Simulation summary

| Compound | Space group | Case | Functional | Remark | Result |
|---|---|---|---|---|---|
| Cs2K2NiO4 | Cm, #8 | - | hybrid DFT (HSE06) | - | density 3.956 g cm⁻³; mean nearest-neighbor separation 2.244 angstrom; cell length a 9.886 angstrom; b 6.437 angstrom; lattice constant c 6.664 angstrom; conventional unit-cell parameter β 112.5 deg |
| MoPd4 | I4/m, #87 | neutral Pd monovacancy, 30-site supercell, μ_Pd at the Pd-rich limit | hybrid DFT (HSE06) | doubtful: it includes the strain energy of another functional's geometry | formation enthalpy 2.00 eV |
| SrRuSi3 | I4mm, #107 | neutral Ru monovacancy, simulation box of 25 atoms | hybrid DFT (HSE06) | - | mean density of states in a window of roughly ±0.4 eV centred on EF 0.320 states/eV per atom |
| VNbO4(100) slab | Cmm2, #35 | 9.9 Å thick layer | PET-OMat-S (machine-learned potential) | - | E_surf 1.21 J m⁻² |